Compound  Functional  Remark  Result
hexagonal WSe$_{2}$(0001) with a cubic Cu$_{2}$O(111) overlayer  r²SCAN+rVV10 with HSE06 band edges  -  valence offset (film less substrate) -0.111 eV; conduction offset (film less substrate) 0.425 eV
hexagonal GaS(0001) grown on orthorhombic Na$_{2}$PtO$_{2}$(001)  r²SCAN+rVV10  -  work of separation 0.385 J/m²; shortest distance across 2.99 Å; interface dipole 1.18 eV
C49-TiSi2 on AlAs(110)  r²SCAN  -  interface energy 1.42 J/m²
orthorhombic Pd$_{7}$Se$_{4}$(010) grown on monoclinic ZrS$_{3}$(001)  r²SCAN+rVV10  this method failed a lab check: work of separation  work of separation 0.987 J/m²
InP/InAs$_{0.3125}$P$_{0.6875}$ heterojunction (substrate: InP(001))  HSE06 with spin–orbit coupling  -  electron barrier from the first layer into the second -0.148 eV; hole barrier from the first layer into the second -0.216 eV; computed first layer's gap 1.38 eV; computed second layer's gap 1.02 eV
orthorhombic Ba$_{2}$In$_{2}$O$_{5}$(100) grown on rhombohedral Ba$_{2}$BiSbO$_{6}$(01$\bar{1}$2)  r²SCAN+rVV10  -  shortest distance across 2.18 Å
CuZn(110)/MgO(001) (rock salt structure)  r²SCAN+rVV10 with HSE06 band edges  -  electron barrier 3.87 eV
Zr$_{3}$Ag–a-HfO$_{2}$ interface  r²SCAN  a learned potential made the glass  work function of the parted electrode 3.54 eV; unrelaxed work of separation 3.06 J/m²
orthorhombic BaSiO$_{3}$(001) contacted by cubic ScAs(100)  r²SCAN+rVV10 with HSE06 band edges  this method failed a lab check: a barrier's change between two metals on one substrate  electron barrier 1.69 eV; hole barrier 4.77 eV
PtSSe on WTeSe  r²SCAN+rVV10 with HSE06 band edges  -  electron barrier from the lower sheet into the upper 0.00719 eV
monoclinic Ag$_{2}$SiS$_{3}$(001) grown on tetragonal BaHBr(001)  r²SCAN+rVV10  -  work of separation 0.483 J/m²; shortest distance across 2.81 Å; interface dipole 0.171 eV
monoclinic Bi$_{2}$Se$_{3}$O$_{10}$(110) contacted by hexagonal Nb$_{4}$AlC$_{3}$(0001)  r²SCAN+rVV10 with HSE06 band edges  this method failed a lab check: a barrier's change between two metals on one substrate  electron barrier 2.04 eV; hole barrier 2.65 eV